We ran PBEsol on a neutral Na vacancy (site 1 of 3) in Na14Mn2O9 [P-3] (25-atom cell, from the pure elements) and found that its defect formation enthalpy ΔH$_f$ is 0.19 eV.